With TASK, we obtain for interstitial H near the interface of GeO2 on Ge(001) (0.1 Å into the Ge from interface 2, bonded to 1 O at charge +1, bonded to 1 O at charge -1) (remark: one site in one model; a metastable level in HSE06; the H stays a proton, with its electrons on the stack's own atoms; the same calculation in HSE06 missed its lab check) a +1/0 trap level above the germanium valence band edge of 0.62 eV and a 0/-1 trap level above the germanium valence band edge of 0.08 eV.